single H atom adsorbed on clean GaN(10-10) / transition-state theory on r2SCAN+rVV10 (remark: this method missed its lab check on barriers; the saddle lies beneath the surface) / jump rate per path in the next-easiest direction after the easiest at 25 °C: 2.8e-24 s⁻¹ / jump rate per path in the next-easiest direction after the easiest at 100 °C: 6.8e-17 s⁻¹ / jump rate per path in the next-easiest direction after the easiest at 250 °C: 1.9e-08 s⁻¹ / jump rate per path in the next-easiest direction after the easiest at 400 °C: 0.00091 s⁻¹
single silicon atom on the (211) face of molybdenum / transition-state theory on r2SCAN+rVV10 (remark: this method missed its lab check on barriers; the slab's magnetism may be an artefact) / jump rate per path in the next-easiest direction after the easiest at 25 °C: 2.7e-21 s⁻¹ / jump rate per path in the next-easiest direction after the easiest at 100 °C: 1.3e-14 s⁻¹ / jump rate per path in the next-easiest direction after the easiest at 250 °C: 5.4e-07 s⁻¹ / jump rate per path in the next-easiest direction after the easiest at 400 °C: 0.0090 s⁻¹